Simulation summary

r²SCAN run on CaFe3NiP12 in R-3 finished: enthalpy of formation = -0.53 eV/atom
r2SCAN+rVV10 run on AgIn2AsTe2 in I-4m2, No. 119 finished: enthalpy of formation = -0.33 eV/atom
PBEsol run on Pt2BeGa2 in P-3m1, No. 164 finished: enthalpy of formation = -0.59 eV/atom
r2SCAN+rVV10 run on InGa2P3 in Cmc2_1, No. 36 finished: enthalpy of formation = -0.45 eV/atom
r²SCAN run on chalcopyrite CuInSe2 in I-42d finished: enthalpy of formation = -0.56 eV/atom [lab value: formation enthalpy -200 kJ/mol]
r2SCAN+rVV10 run on CuAuHg in F-43m, No. 216 finished: enthalpy of formation = 0.12 eV/atom
r2SCAN+rVV10 run on Be2SiS4 in P21 finished: enthalpy of formation = -1.00 eV/atom
HSE06 run on CdGe2Se in Pmn2_1, No. 31 finished: enthalpy of formation = -0.26 eV/atom
rev-vdW-DF2 run on Sb6Te13 in R-3m, No. 166 finished: enthalpy of formation = -0.05 eV/atom
r2SCAN+U run on LiFe2Rh3O8 in P4_332, No. 212 finished: enthalpy of formation = -1.38 eV/atom
r²SCAN run on CuAl4O8H3 in P-6m2, No. 187 finished: enthalpy of formation = -2.42 eV/atom
r2SCANh run on Mg3CdZn4Si6As12S2 in Pmm2 finished: enthalpy of formation = -0.43 eV/atom